{"compound": "C2H4* -> 2 CH2* on Si-terminated tetragonal MoSi2(112)", "method": "RPBE//rev-vdW-DF2", "remark": "not checked against measurements", "ΔE of reaction with adsorbates at infinite separation [eV]": 0.22}
{"compound": "TiN(100) (clean surface)", "system": "reaction Ru(EtCp)2 → C14H17Ru* + H* (by C-H scission, on the surface's metal atoms; Ru(EtCp)2 = bis(ethylcyclopentadienyl)ruthenium) at a full inhibitor layer of N,N-dimethylaniline (bound by PhNMe2 → C8H10N* + ½ H2; 2.2 per nm²), surface cell area 1.78 nm²", "method": "rev-vdW-DF2//r2SCAN+rVV10", "remark": "not checked against measurements", "ΔE, separated reactants → adsorbed products [eV]": 1.90}
{"compound": "disordered RuO2 layer on Ru(0001), with 3.8 OH per nm² (a model of ruthenium's native oxide)", "system": "reaction O-H* + MoF6 → O-MoF5* + HF, 1.57 nm² cell", "method": "r2SCAN+rVV10", "remark": "not checked against measurements; a structure isn't fully relaxed; one patch of a glass that a learned potential made; the reference surface relaxed to a lower form", "ΔE, separated reactants → adsorbed products [eV]": -1.44, "reaction energy to the fully separated products, referenced to the separated reactants [eV]": -0.74}
{"compound": "bond scission of adsorbed CH2NCHC(CH2)O that gives CH2C(O)CHNCH* and H* on copper (111)", "method": "r2SCAN+rVV10//rev-vdW-DF2", "remark": "not checked against measurements", "ΔE of reaction with adsorbates at infinite separation [eV]": 0.72}
{"compound": "dissociation of adsorbed C2H2 into 2 adsorbed CH on the Si-terminated NiSi2(111) surface", "method": "optB88-vdW//rev-vdW-DF2", "remark": "not checked against measurements", "ΔE of reaction with adsorbates at infinite separation [eV]": 1.03}
{"compound": "a-HfO2 with an OH site density of 6.7 sites/nm²", "system": "reaction O-H* + ZrCp(NMe2)3 → O-Zr(C5H5)(NMe2)2* + HNMe2 (ZrCp(NMe2)3 = (cyclopentadienyl)tris(dimethylamido)zirconium), surface cell area 1.19 nm²", "method": "HSE06-D3(BJ)//r2SCAN+rVV10", "remark": "not checked against measurements; one patch of a glass that a learned potential made", "ΔE, separated reactants → adsorbed products [eV]": -1.62, "reaction energy to the fully separated products, referenced to the separated reactants [eV]": -1.24, "reaction energy between isolated reactants and isolated products, surface annealed [eV]": -1.37, "desorption energy of the gaseous by-product [eV]": 0.38}
{"compound": "the reaction Cu(CH3C(O)CHC(CH2)O)* → Cu* + CH3C(O)CHC(CH2)O* on Al-terminated θ-CuAl2(001)", "method": "RPBE//rev-vdW-DF2", "remark": "this method puts whole depositions too far uphill; the surface itself rearranges", "ΔE of reaction with adsorbates at infinite separation [eV]": -0.48}
{"compound": "conversion of NH3* + O* to NH2* + OH* on the Si termination of C49-TiSi2(021) (cell axes a < c < b)", "method": "rev-vdW-DF2", "remark": "not checked against measurements", "ΔE of reaction with adsorbates at infinite separation [eV]": -0.64}
{"compound": "Ir(111)-mediated fragmentation of Zn(C2H5)* into Zn* and C2H5*", "method": "RPBE//rev-vdW-DF2", "remark": "this method puts whole depositions too far uphill", "ΔE of reaction with adsorbates at infinite separation [eV]": 0.22}
{"compound": "reaction of adsorbed cyclo[C(CHCH)CHCHCHCH] with adsorbed O to adsorbed cyclo[C(CHC)CHCHCHCH] and OH on Ru(10-11)", "method": "optB88-vdW//rev-vdW-DF2", "remark": "not checked against measurements", "ΔE of reaction with adsorbates at infinite separation [eV]": 0.22}
{"compound": "bare W(110) surface", "system": "reaction Ru(tmm)(CO)3 → C7H5O3Ru* + H* (by C-H scission; Ru(tmm)(CO)3 = tricarbonyl(trimethylenemethane)ruthenium) at a full inhibitor layer of acetic acid (bound by AcOH → C2H3O2* + ½ H2; 7.4 per nm²), less one molecule per cell,, surface cell area 1.48 nm²", "method": "optB88-vdW//r2SCAN+rVV10", "remark": "not checked against measurements", "ΔE, separated reactants → adsorbed products [eV]": 2.69}
{"compound": "the reaction SiH2CH3* → CH3* + SiH2* on Mo(110)", "method": "r2SCAN+rVV10//rev-vdW-DF2", "remark": "not checked against measurements", "ΔE of reaction with adsorbates at infinite separation [eV]": -0.08}
{"compound": "decomposition of chemisorbed or physisorbed SiH4 to surface-bound SiH3 and H on Co/Si-terminated CoSi(100)", "method": "rev-vdW-DF2", "remark": "not checked against measurements", "ΔE of reaction with adsorbates at infinite separation [eV]": -0.36}
{"compound": "reaction cyclo[CCHCHCHCH]* → cyclo[CCCHCHCH]* + H* on Al-terminated RuAl(100)", "method": "optB88-vdW//rev-vdW-DF2", "remark": "not checked against measurements", "ΔE of reaction with adsorbates at infinite separation [eV]": -0.06}
{"compound": "densified amorphous SiO2", "system": "reaction Si-O + H2O → Si-OH + H-O of one molecule with one Si-O bond, at one 1.65 Å bond picked for a low transition state, with the attacked Si bonded to 4 O, and the leaving O to 2 Si at an angle of 123° to the bond", "method": "rev-vdW-DF2 on r2SCAN+rVV10 geometries", "remark": "the same calculation in r2SCAN+rVV10 missed its lab check on reaction energies; the glass is a bond-switching model", "overall reaction energy from the free gas molecule and guest-free glass to the product (negative if downhill) [eV]": -0.58}
{"compound": "Si(001)-2×1, otherwise covered with H, at +1.5% in-plane strain", "system": "reaction Cl* + H* → HCl(g) (recombinative desorption) at the two atoms of one dimer (Si-Cl and Si-H), 2.44 nm² supercell", "method": "HSE06-D3(BJ)//r2SCAN+rVV10 with a CCSD(T) cluster correction", "remark": "not checked against measurements; a bare dimer is flat rather than buckled in some state; on this stretched face a flat dimer may be lower", "reaction energy including product desorption [eV]": 2.95}